First-principles data

tetragonal intermetallic FePt2Ag (#123); DFT-LDA; electronic density of states near the Fermi level (within about 0.2 eV) 0.707 states/eV per atom; average band velocity magnitude at E_F 4.820 10⁵ m/s; spin polarization near E_F -17.81 %; maximum spin magnetic moment on a single atom 2.671 μ_B; magnetocrystalline anisotropy energy (positive for an easy axis) 1.237 meV per atom; volumetric magnetocrystalline anisotropy K_mc (positive for easy axis, negative for easy plane) 14.03 MJ/m³
hexagonal PtMo2Se4Te2 (#187); SCAN+rVV10; electronic density of states near the Fermi level (within about 0.2 eV) 0.236 states/eV per atom
tetragonal intermetallic Zr3Co2Cu (#123); r2SCAN meta-GGA; electronic density of states near the Fermi level (within about 0.2 eV) 0.937 states/eV per atom
tetragonal CaVNO2 (#140); DFT (PBEsol); electronic density of states near the Fermi level (within about 0.2 eV) 0.156 states/eV per atom
orthorhombic intermetallic FePd2PtNi4 (#47), on the lattice of FeCo2PtNi4; v2-sregTM; electronic density of states near the Fermi level (within about 0.2 eV) 0.973 states/eV per atom; spin polarization near E_F -56.45 %; maximum spin magnetic moment on a single atom 2.917 μ_B
cubic chromium germanide (Cr3Ge) (#225); r2SCAN-L; electronic density of states near the Fermi level (within about 0.2 eV) 0.657 states/eV per atom; average band velocity magnitude at E_F 2.352 10⁵ m/s; spin polarization near E_F -92.28 %; maximum spin magnetic moment on a single atom 1.755 μ_B
monoclinic VHf2SeS5 (#8), at 2 GPa; TM; electronic density of states near the Fermi level (within about 0.2 eV) 0.398 states/eV per atom; spin polarization near E_F 90.89 %; maximum spin magnetic moment on a single atom 1.175 μ_B
orthorhombic intermetallic Zr2Ti2Hg (#65); r2SCAN meta-GGA; electronic density of states near the Fermi level (within about 0.2 eV) 1.128 states/eV per atom; Hill-averaged shear modulus G_H 38.62 GPa; isotropic Young's modulus in the Voigt–Reuss–Hill (VRH) scheme 103.0 GPa; Poisson's ratio from the Hill-averaged bulk and shear moduli 0.334; longitudinal wave velocity of the polycrystalline aggregate 4.432 km/s; v_t (polycrystal) 2.215 km/s
tetragonal UAsSe (#129); r2SCAN meta-GGA; electronic density of states near the Fermi level (within about 0.2 eV) 0.695 states/eV per atom; spin polarization near E_F 80.93 %; maximum spin magnetic moment on a single atom 2.424 μ_B [experiment: ordered moment = 1.5 μB (ZrSiS type, for U)]
rhombohedral mercury lead tin telluride (HgPb2Sn2Te5) (#160); vdW-DF-C09; electronic density of states near the Fermi level (within about 0.2 eV) 0.117 states/eV per atom
tetragonal intermetallic RhNi6Au (#123); r2SCAN meta-GGA; electronic density of states near the Fermi level (within about 0.2 eV) 1.090 states/eV per atom; spin polarization near E_F -72.30 %; maximum spin magnetic moment on a single atom 0.934 μ_B
monoclinic intermetallic TiZnCd2In3 (#12); DFT (PBEsol); electronic density of states near the Fermi level (within about 0.2 eV) 0.370 states/eV per atom
tetragonal tantalum germanide (Ta8Ge) (#139), on the lattice of Ta8Sn; r2SCAN+rVV10; electronic density of states near the Fermi level (within about 0.2 eV) 0.890 states/eV per atom
Ti2VSSe5 (P3m1), +4.5% shear strain between [11-20] and [1-100]; OFR2; electronic density of states near the Fermi level (within about 0.2 eV) 0.343 states/eV per atom; spin polarization near E_F 36.95 %; maximum spin magnetic moment on a single atom 1.246 μ_B
tetragonal intermetallic AgCuBi (#139); DFT-LDA; electronic density of states near the Fermi level (within about 0.2 eV) 0.423 states/eV per atom
monoclinic intermetallic Ag5Sn3 (#12); r2SCAN meta-GGA; electronic density of states near the Fermi level (within about 0.2 eV) 0.297 states/eV per atom
hexagonal intermetallic NbVRh6 (#187); DFT (PBEsol); electronic density of states near the Fermi level (within about 0.2 eV) 0.632 states/eV per atom
tetragonal intermetallic ThPb (#141); r2SCAN meta-GGA; electronic density of states near the Fermi level (within about 0.2 eV) 0.882 states/eV per atom; average band velocity magnitude at E_F 4.221 10⁵ m/s; energy relative to the P4/mmm phase 33.50 meV per atom
orthorhombic intermetallic Pd4LiAg2 (#71); r2SCAN meta-GGA; electronic density of states near the Fermi level (within about 0.2 eV) 0.506 states/eV per atom
rhombohedral CdTlSbS (#160); r2SCAN meta-GGA; electronic density of states near the Fermi level (within about 0.2 eV) 0.044 states/eV per atom
CaFe2BiO6 (R3), spins ferromagnetic; DFT (PBEsol); electronic density of states near the Fermi level (within about 0.2 eV) 0.441 states/eV per atom; spin polarization near E_F -53.96 %; maximum spin magnetic moment on a single atom 2.763 μ_B
MnNi5Fe2 (I4/mmm), -3% biaxial strain in the (001) plane; r2SCAN meta-GGA; electronic density of states near the Fermi level (within about 0.2 eV) 0.487 states/eV per atom; spin polarization near E_F -49.05 %; maximum spin magnetic moment on a single atom 3.486 μ_B
HfNi4S4 (I-42m), +1% biaxial strain in the (110) plane, other dimensions held; DFT (PBEsol); electronic density of states near the Fermi level (within about 0.2 eV) 0.845 states/eV per atom; strain energy 2.603 meV per atom; mean in-plane stress σ_∥ (positive = tensile) 2.471 GPa
TaPd6Al (P4/mmm); DFT (PBEsol); electronic density of states near the Fermi level (within about 0.2 eV) 0.120 states/eV per atom
cubic intermetallic BaBi2 (#227); BEEF-vdW; electronic density of states near the Fermi level (within about 0.2 eV) 0.638 states/eV per atom
tetragonal lanthanum palladium zinc antimonide (La2Pd3ZnSb4) (#115); r2SCAN meta-GGA; electronic density of states near the Fermi level (within about 0.2 eV) 0.344 states/eV per atom
hexagonal vanadium nickel gallium carbide (V4NiGaC2) (#187); DFT-LDA; electronic density of states near the Fermi level (within about 0.2 eV) 0.638 states/eV per atom
tetragonal intermetallic LaAu2Cd2 (#139); AM05; electronic density of states near the Fermi level (within about 0.2 eV) 0.494 states/eV per atom
Ta9Cu (Cmmm), on the lattice of V9Cu; AM05; electronic density of states near the Fermi level (within about 0.2 eV) 0.816 states/eV per atom
monoclinic Hf2TaSe4Te2 (#12), +1.5% shear strain between [010] and [001]; MS0; electronic density of states near the Fermi level (within about 0.2 eV) 0.363 states/eV per atom
orthorhombic intermetallic YbNiIn2 (#63); OFR2; electronic density of states near the Fermi level (within about 0.2 eV) 0.445 states/eV per atom
tetragonal intermetallic MnTiMoCo (#99); r2SCAN meta-GGA (remark: doubtful); electronic density of states near the Fermi level (within about 0.2 eV) 0.598 states/eV per atom; average band velocity magnitude at E_F 3.500 10⁵ m/s; spin polarization near E_F -20.72 %; maximum spin magnetic moment on a single atom 2.664 μ_B